gaseous Mo(NtBu)(NMe2), name: (tert-butylimido)(dimethylamido)molybdenum by binary-encounter-Bethe (BEB) theory on Hartree-Fock orbitals with an ωB97M-V threshold (remark: not checked against measurements; Hartree-Fock's electronic state may differ from DFT's) => peak total electron-impact ionization cross section 25.2 Å², electron energy at the peak of the ionization cross section 75 eV
SiOCH model surface of methylated a-SiO$_2$ (2.8 Si-CH$_3$/nm², 1.4 OH/nm²), reaction O-H* + SiMe2Cl2 → O-SiMe2Cl* + HCl (SiMe2Cl2 = dichlorodimethylsilane), 1.45 nm² cell, gas at 10 Pa by transition-state theory on optB88-vdW//r2SCAN+rVV10 (remark: not checked against measurements; one patch of a glass that a learned potential made; the slab may have a lower form) => Arrhenius activation energy of desorption of the gaseous product (250 °C) 0.29 eV, log10 of the rate constant of desorption of the gaseous product in s⁻¹ (250 °C) 11.8
Ru(0001) fully covered with fcc-site H, O atom (in C2H2F3O2; bonded to H and C) of reacted CF3COOH (turned into C2H2F3O2 (with H from the slab, on Ru)), coverage 0.99 per nm² by PBEsol ΔSCF on r2SCAN+rVV10 geometries (remark: not checked against measurements; other products may be lower) => core-level O 1s binding-energy shift (relative to O bonded to H and C in gaseous CF3COOH, after adding the adsorbate-free surface's work function) -3.24 eV
single Cu adatom on Mo(110) with Ta in a quarter of its top layer by GGA-PBEsol (remark: not checked against measurements; the added element's arrangement is assumed) => hopping diffusion barrier in the easiest direction 0.404 eV
Ni(Me-amd)2/Al(CH$_3$)$_3$ thermal ALD process for NiAl on Al/Ni-terminated NiAl(110), doses: 10 Pa for 2 s then 100 Pa for 10 s, with 5 s purges, Me-amd: N,N'-dimethylacetamidinate by a mean-field microkinetic model on RPBE//rev-vdW-DF2 (worse than guessing on published processes) (remark: this model missed its lab check; growth from the precursor alone may be false; the precursor already loosens a ligand as it lands; the model has no sink for the precursor's carbon, so any that stays limits growth; unlimited, CVD-like growth from an endless supply of gas, off the film's composition, with solid C favoured) => net Al growth per cycle (300 °C) 0.00 atoms/nm², net Ni growth per cycle (300 °C) 7.1 atoms/nm², net Al growth per cycle (400 °C) 0.015 atoms/nm², net Ni growth per cycle (400 °C) 2.0 atoms/nm²
NaCl-type AlN with 16.7% Li and 16.7% V substitution on the cation sublattice, stress-free, one quasi-random Al32Li8V8N48 cell by HSE06 on r2SCAN+rVV10 geometries (remark: not checked against measurements) => highest filled level relative to the wurtzite phase's (aligned at the anions) -0.49 eV, lowest empty level relative to the wurtzite phase's (aligned at the anions) 0.11 eV
In$_2$O$_3$ (amorphous), In atom (bonded to 6 O at 2.12 to 2.40 Å), defect-free, quenched sample 1 by HSE06 on r2SCAN geometries (remark: such values missed their lab check, which had only other elements; a learned potential made the glass) => quadrupole coupling C_Q of ¹¹⁵In -191 MHz
CH₂CHC(O)CHCHC* + O* -> CH₂CHC(O)CHCC* + OH* on Rh (211) by rev-vdW-DF2 => C-H distance in the transition state (breaking bond) 1.43 Å, H-O distance in the transition state (forming bond) 1.24 Å, magnitude of the transition state's imaginary frequency (rigid slab) 1645 cm-1, net Bader charge on the adsorbate in the transition state -1.45 e, zero-point correction to the forward barrier -0.18 eV
N$_2$OSi$_2$ (Cmc2$_1$), carbon-carbon pair (C$_{\mathrm{N}}$–C$_{\mathrm{N}}$), charge +2, C1 symmetry, local vibrational mode: the 2nd highest of 2, mainly a stretch of Si-C, in a phonon gap by RPBE at r2SCAN's lattice (remark: its lab check passed, but had no case like this; the structure may be metastable in r2SCAN; may lie within the host's longitudinal optical band) => harmonic wavenumber 779 cm-1
the gas-phase dissociative electron attachment e⁻ + NiPr → (CH3)2CN + H⁻, parent molecule: isopropylnitrene by CCSD(T)//ωB97X-D3(BJ) (remark: not checked against measurements) => thermochemical threshold energy at 0 K 0.42 eV
an O vacancy near the interface of amorphous HfO2 on amorphous InGaZn4O7, 6.6 Å into the amorphous InGaZn4O7 from interface 2, total charge +1, reaction: H in the O vacancy → the vacancy + H on a nearby anion by HSE06 + transition-state theory with a kT/h prefactor (remark: one path at one site in one model; an end point may not be fully relaxed; the path dips below its start; not checked against measurements) => log10 of the zero-point-corrected forward rate per second (at 125 °C) -2.2, log10 of the zero-point-corrected forward rate per second (at 400 °C) 4.2
InGaZnO$_4$ (amorphous), Ga atom (bonded to 4 O; 3.46 Å from the defect) at interstitial H (charge -1; as H on metal; nearest metals Zn at 1.7 Å, Zn at 1.7 Å, Ga at 2.8 Å, Zn at 3.4 Å and Ga at 3.5 Å) by HSE06 on r2SCAN geometries (remark: such values missed their lab check; a learned potential made the glass; usually not the lowest form at this charge; includes a lasting rearrangement of the glass) => quadrupole coupling C_Q of ⁷¹Ga -18.1 MHz
corundum (Al$_2$O$_3$), vanadium on the aluminum site by DD-RSH-CAM (remark: this method missed its lab check on levels) => zero phonon line (hole capture at charge -1) 6.22 eV, relaxation energy (hole capture at charge -1) 1.20 eV, mean phonon energy (hole capture at charge -1) 94 meV, lower bound on the Huang Rhys factor (hole capture at charge -1) 12.8, classical barrier to nonradiative capture (hole capture at charge -1) 5.23 eV, emission peak if radiative (hole capture at charge -1) 5.01 eV
tetragonal (P42/nmc) phase of HfO$_2$ with cation-site Y on 3.12% of cation sites and anion-site F on 1.56% of anion sites, stress-free, one quasi-random Hf31YO63F cell by r2SCAN+rVV10 (remark: not checked against measurements) => shortest edge of the pseudocubic cell 5.058 Å, middle edge of the pseudocubic cell 5.058 Å, longest edge of the pseudocubic cell 5.187 Å
otherwise clean Si(001)-2×1, strained by +1.5% in its plane, reaction SiH2Cl* → SiH2* + Cl* (decomposition of an adsorbed fragment; the group's Cl moves to a surface Si atom that is three or more bonds from its site, and its Si atom bonds to a surface Si atom that is two bonds from its site) at the two atoms of one dimer (Si-SiH2Cl and Si-Cl), 2.44 nm² cell by r2SCAN+rVV10 (remark: a bare dimer is flat rather than buckled in some state; on this stretched face a flat dimer may be lower) => Cl-Si distance at the transition state (a bond that the reaction forms) 2.31 Å, Si-Si distance at the transition state (a bond that the reaction forms) 3.15 Å, Si-Cl distance at the transition state (a bond that the reaction breaks) 2.56 Å, lower bound on the transition state's imaginary frequency 194 cm-1
alpha-N$_4$Si$_3$ (P31c), oxygen on the nitrogen site (O$_{\mathrm{N}}$), on the 6c site with 3 Si neighbours at a mean 1.73 Å by HSE => distance from the O atom to its nearest neighbour, Si (charge -1) 1.64 Å, displacement of the O atom from the lattice site (charge -1) 0.20 Å
amorphous In-Ga-Zn oxide (In:Ga:Zn = 5:1:6), Zn atom (bonded to 4 O; to 5 O without the defect; 3.43 Å from the defect) at interstitial H (charge -1; as a hydroxyl; nearest metals In at 2.2 Å, Zn at 2.4 Å, Zn at 2.5 Å, In at 2.5 Å and In at 2.9 Å) by r²SCAN (remark: not checked against measurements; a learned potential made the glass; metals trap two of the electrons, and in HSE06 such forms are almost never as stable as charge +1; includes a lasting rearrangement of the glass; without the cell's charged background, about 0.2 eV higher per unit of positive charge; with the core hole its sign may differ) => initial-state Zn 1s binding-energy shift (relative to its element's mean in the defect-free film) -0.06 eV, initial-state Zn 1s binding-energy shift (relative to the same atom without the defect) 0.28 eV
few-layer WSe$_2$ (N = 3, stacking order AbA BcB AbA), sites lettered from the bottom, anions in capitals by rev-vdW-DF2 (remark: not checked against measurements) => spacing between the facing atomic planes of layers 1 and 2 (from the bottom) 3.183 Å, spacing between the facing atomic planes of layers 2 and 3 (from the bottom) 3.183 Å
OH-terminated amorphous HfO$_2$ (6.7 OH nm⁻²), reaction O-H* + HfCp(NMe2)3 → O-Hf(C5H5)(NMe2)2* + HNMe2 (HfCp(NMe2)3 = (cyclopentadienyl)tris(dimethylamido)hafnium) at a full inhibitor layer of HCOOH (bound by HCOOH + OH* → CHO2* + H2O; 6.7 per nm²), less one molecule per cell,, 1.19 nm² cell by HSE06-D3(BJ)//r2SCAN+rVV10 (remark: not checked against measurements; a lower path may exist; a surface atom is drawn up, over an unknown barrier; one patch of a glass that a learned potential made; other bonds change too; the top may be a constrained point on the way into the layer) => transition-state energy (relative to the separated reactants) 1.16 eV, shift of the transition-state energy by the inhibitor (inhibited less uninhibited surface, each at its best site) 2.91 eV
C (Fd-3m), Si on C's site, neutral, 1e20 defects/cm³ by r2SCAN + T-matrix and Boltzmann transport (remark: this method missed its lab check) => lattice thermal conductivity at 300 K (free paths limited by boundaries to 20 nm) 64.1 W/(m K), lattice thermal conductivity at 300 K (free paths limited by boundaries to 100 nm) 184 W/(m K), lattice thermal conductivity at 300 K (free paths limited by boundaries to 1000 nm) 440 W/(m K)
a-In-Ga-O (cation ratio In:Ga = 1:5), O atom (bonded to 1 In and 2 Ga; 3.23 Å from the defect) at an O vacancy holding one H (charge -1; as H on metal; the missing O was bonded to 3 Ga; nearest metals Ga at 2.1 Å, Ga at 2.2 Å, Ga at 2.3 Å, Ga at 3.1 Å and Ga at 3.7 Å) by r²SCAN (remark: not checked against measurements; a learned potential made the glass; metals trap two of the electrons, and in HSE06 such forms are almost never as stable as charge +1; includes a lasting rearrangement of the glass; without the cell's charged background, about 0.2 eV higher per unit of positive charge; with the core hole its sign may differ) => initial-state O 1s binding-energy shift (relative to its element's mean in the defect-free film) 0.31 eV, initial-state O 1s binding-energy shift (relative to the same atom without the defect) -0.05 eV
interstitial O in a heterostructure of monoclinic HfO$_2$(001) between TaN(001) electrodes, 3.4 Å inside the electrode from interface 1, 7.5×10¹³ per cm² by r²SCAN (remark: one site in one model; unstable Bader basins) => Bader charge of the O atom -1.29 e
MoBr$_4$* + Si* → MoBr$_3$* + SiBr* on Si-terminated tetragonal MoSi$_2$(112) by r2SCAN+rVV10//rev-vdW-DF2 (remark: this method puts whole depositions too far uphill; the surface itself rearranges) => reaction energy (each species adsorbed separately) -1.52 eV
hydroxylated monoclinic ZrO2(-111), with 4.5 bridging OH per nm², reaction O-H* + Ru(EtCp)2 → O-Ru(EtCp)* + EtCpH (Ru(EtCp)2 = bis(ethylcyclopentadienyl)ruthenium) at a full inhibitor layer of butanethiol (bound by BuSH + OH* → C4H9S* + H2O; 3.0 per nm²), less one molecule per cell,, 1.33 nm² cell, gas at 10 Pa by transition-state theory on r2SCAN+rVV10 (remark: not checked against measurements; from a constrained structure, not a true saddle; other bonds change too; with estimated vibrations) => log10 of the net rate per site in s⁻¹, ignoring competing reactions (150 °C) -20.5, log10 of the net rate per site in s⁻¹, ignoring competing reactions (250 °C) -16.9, log10 of the net rate per site in s⁻¹, ignoring competing reactions (350 °C) -14.5
Al$_3$Nb (I4/mmm), D022 structure by r2SCAN + defect scattering theory (remark: not checked against measurements; only the initial slope, as a whole at.% may add far less; may not be converged with the cell's size) => residual resistivity per at.% of excess Nb (dilute limit, with Nb on Al's site as the compensating defect, at the 2b Al site) 136 μΩ cm
amorphous indium gallium zinc oxide with an atomic ratio of In:Ga:Zn = 1:1:2, O atom (bonded to 2 In, 1 Ga and 1 Zn at 2.03 to 2.19 Å), defect-free, quenched sample 3 by r2SCAN with semicore states (remark: such values missed their lab check; a learned potential made the glass) => quadrupole coupling C_Q of ¹⁷O 3.26 MHz
gas-phase reaction HfCl4 + SiH(OSiH3)3 → HfHCl3 + SiCl(OSiH3)3, second reactant: a molecular model of a hydride; surface modeled: silica by transition-state theory with Eckart tunneling on ωB97M-V//ωB97X-D3(BJ) (remark: not checked against measurements; another of the model's groups binds in the highest saddle, which may lie too low) => log10 of the reaction probability per collision (100 °C, high-pressure limit) -14.8, log10 of the reaction probability per collision (200 °C, high-pressure limit) -13.0, log10 of the reaction probability per collision (300 °C, high-pressure limit) -11.9, log10 of the reaction probability per collision (400 °C, high-pressure limit) -11.0
bulk InAs (F-43m) in which 3.7% of the indium sites are occupied by tin (impurity density 6.6×10²⁰ cm⁻³), periodic array of neutral dopants, at the undoped r2SCAN+rVV10 lattice, no spin-orbit coupling by TASK on r2SCAN geometries (remark: not checked against measurements; the sampled k-points may miss some valleys) => Fermi level above the conduction band edge (undoped host with as many electrons in jellium) 1.288 eV
the aqueous oxidation of the Si-As bond of SiH2(OH)-AsH2 (a cluster model of arsenic-doped silicon) by peracetic acid, 3 further explicit waters, etchant at 1 mol/L, multistep oxidation by ωB97M-V/SMD//B3LYP-D4 (remark: this method missed its lab check; the change with temperature is unreliable; B3LYP-D4 and ωB97M-V disagree, so the saddle may be misplaced) => Gibbs energy barrier at 80 °C (largest rise from the reactants or any minimum reached first) 102.7 kJ/mol, log10 of the Eyring rate per bond in s⁻¹ (80 °C, 1 mol/L of etchant) -2.3
additional silicon atom in the amorphous TiN matrix, relaxed from the largest voids, mean over sites by RPBE on r2SCAN geometries (remark: not checked against measurements; a learned potential made the glass; the glass settled further at some sites) => solution energy (against bulk Si) 0.64 eV
cerium-doped Hf$_{0.5}$Zr$_{0.5}$O$_2$, monoclinic P21/c polymorph, 6.25% cation-site doping, clamped to the polar phase's (001) plane at -3% biaxial strain, in its own lowest orientation, one quasi-random Hf15Zr15Ce2O64 cell by r2SCAN+rVV10 => monoclinic angle 97.4 degrees, volume per cation site 33.76 Å³, mean in-plane stress (positive if tensile) -14.3 GPa
gas-phase ion-pair dissociation e⁻ + WF$_3$Cl$_3$ → WF$_2$Cl$_3$⁺ + F⁻ + e⁻ by B2GP-PLYP-D3(BJ)//ωB97X-D3(BJ) (remark: not checked against measurements) => thermochemical threshold energy at 0 K 9.31 eV